{"formula": "monoclinic Pd₂Au₃Cu₂Si₃", "sg": "P2/m", "case": "-1.6% uniaxial strain along [010]", "xc": "GGA-PBEsol", "density of states within about 0.2 eV of the Fermi level [states/eV per atom]": 0.301, "energy relative to the unstrained cell [meV/atom]": 0.979, "uniaxial stress, positive in tension [GPa]": -1.406}
{"formula": "rhombohedral Hf₂Ta₂NbC₅", "sg": "R3̄m", "xc": "GGA-PBE", "density of states within about 0.2 eV of the Fermi level [states/eV per atom]": 0.258}
{"formula": "rhombohedral Mn₂Ag₄GaSi", "sg": "R3̄m", "xc": "WC", "density of states within about 0.2 eV of the Fermi level [states/eV per atom]": 0.321, "spin polarisation near the Fermi level [%]": -15.21, "largest spin moment on one atom [μB]": 3.976}
{"formula": "cubic CuAl", "sg": "Pm3̄m", "xc": "LAK", "density of states within about 0.2 eV of the Fermi level [states/eV per atom]": 0.311, "mean Fermi velocity [10⁵ m/s]": 8.167, "Drude plasma energy (mean over directions) [eV]": 7.079, "resistivity times mean free path, ρλ (mean over directions) [10⁻¹⁶ Ω m²]": 10.19}
{"formula": "VMoS₂Se₂", "case": "two-dimensional crystal", "xc": "GGA-PBEsol", "density of states within about 0.2 eV of the Fermi level [states/eV per atom]": 0.468}
{"formula": "monoclinic Ti₄NbN₅", "sg": "C2/m", "case": "+2% uniaxial strain along [100], other dimensions held", "xc": "GGA-PBE", "density of states within about 0.2 eV of the Fermi level [states/eV per atom]": 0.448, "energy relative to the unstrained cell [meV/atom]": 5.564, "uniaxial stress, positive in tension [GPa]": 9.178}
{"formula": "rocksalt germanium carbide", "xc": "LDA", "density of states within about 0.2 eV of the Fermi level [states/eV per atom]": 0.393, "mean Fermi velocity [10⁵ m/s]": 6.775, "energy relative to the P63/mmc structure [meV/atom]": 415.7}
{"formula": "CoPtPd", "sg": "P3m1", "xc": "r²SCAN", "density of states within about 0.2 eV of the Fermi level [states/eV per atom]": 0.884, "mean Fermi velocity [10⁵ m/s]": 4.245, "spin polarisation near the Fermi level [%]": -66.05, "largest spin moment on one atom [μB]": 2.152}
{"formula": "monoclinic CoPd₃GeSi₃", "sg": "Pm", "case": "at 4 GPa", "xc": "GGA-PBEsol", "density of states within about 0.2 eV of the Fermi level [states/eV per atom]": 0.291}
{"formula": "cubic CuZr", "sg": "Pm3̄m", "case": "+1.6% uniaxial strain along [110]", "xc": "GGA-PBEsol", "density of states within about 0.2 eV of the Fermi level [states/eV per atom]": 1.339, "mean Fermi velocity [10⁵ m/s]": 3.068, "spin polarisation near the Fermi level [%]": -1.69, "largest spin moment on one atom [μB]": 0.055, "energy relative to the unstrained cell [meV/atom]": 1.113}
{"formula": "tetragonal MnCoPd₃Ni₃", "sg": "P4̄m2", "xc": "GGA-PBEsol", "remark": "not the ground state", "density of states within about 0.2 eV of the Fermi level [states/eV per atom]": 1.409, "spin polarisation near the Fermi level [%]": -65.42, "largest spin moment on one atom [μB]": 3.204}
{"formula": "tetragonal Pb₂RuNbO₆", "sg": "P4/mmm", "case": "-2% biaxial strain in the (001) plane", "xc": "GGA-PBE", "density of states within about 0.2 eV of the Fermi level [states/eV per atom]": 0.256, "spin polarisation near the Fermi level [%]": -45.65, "largest spin moment on one atom [μB]": 0.830, "energy relative to the unstrained cell [meV/atom]": 13.31, "mean in-plane stress, positive in tension [GPa]": -8.074}
{"formula": "hexagonal close-packed niobium", "xc": "LDA", "density of states within about 0.2 eV of the Fermi level [states/eV per atom]": 1.301, "mean Fermi velocity [10⁵ m/s]": 5.225}
{"formula": "monoclinic WGeTi", "sg": "C2/m", "xc": "GGA-PBE", "density of states within about 0.2 eV of the Fermi level [states/eV per atom]": 0.405}
{"formula": "L10 PdZn", "sg": "P4/mmm", "xc": "revPBE", "density of states within about 0.2 eV of the Fermi level [states/eV per atom]": 0.212, "mean Fermi velocity [10⁵ m/s]": 10.50}
{"formula": "SrZrNi4Si4", "sg": "P4mm", "xc": "GGA-PBEsol", "density of states within about 0.2 eV of the Fermi level [states/eV per atom]": 0.600}
{"formula": "tetragonal Li₂NbSe₂", "sg": "P4̄m2", "case": "+0.8% biaxial strain in the (001) plane", "xc": "LDA", "density of states within about 0.2 eV of the Fermi level [states/eV per atom]": 0.750}
{"formula": "rhombohedral ReSSe", "sg": "R3m", "xc": "WC", "density of states within about 0.2 eV of the Fermi level [states/eV per atom]": 0.672, "mean Fermi velocity [10⁵ m/s]": 3.618}
{"formula": "tetragonal Fe₂Co₃Ni₃", "sg": "P4̄m2", "xc": "GGA-PBE", "density of states within about 0.2 eV of the Fermi level [states/eV per atom]": 0.742, "spin polarisation near the Fermi level [%]": -57.03, "largest spin moment on one atom [μB]": 2.735}
{"formula": "hexagonal dicobalt silicide (Co₂Si)", "sg": "P6₃/mmc", "xc": "r²SCAN", "density of states within about 0.2 eV of the Fermi level [states/eV per atom]": 0.737}
{"formula": "tetragonal ThCu₂Si₂", "sg": "P4/nmm", "xc": "GGA-PBEsol", "density of states within about 0.2 eV of the Fermi level [states/eV per atom]": 0.286, "shear modulus (Hill average) [GPa]": 69.67, "Young's modulus (Hill average) [GPa]": 179.4, "elastic constant C11 [GPa]": 219.9, "elastic constant C12 [GPa]": 79.62, "elastic constant C13 [GPa]": 118.4}
{"formula": "tetragonal ordered CoGe₀.₄Si₀.₆", "sg": "P4/mmm", "xc": "GGA-PBEsol", "density of states within about 0.2 eV of the Fermi level [states/eV per atom]": 0.626, "spin polarisation near the Fermi level [%]": -25.58, "largest spin moment on one atom [μB]": 0.560}
{"formula": "monoclinic HfCo₂PdSi₄", "sg": "Pm", "xc": "PW91", "density of states within about 0.2 eV of the Fermi level [states/eV per atom]": 0.451}
{"formula": "orthorhombic ordered Sn₀.₅Si₁.₅GeC", "sg": "Pmm2", "xc": "GGA-PBEsol", "density of states within about 0.2 eV of the Fermi level [states/eV per atom]": 0.224}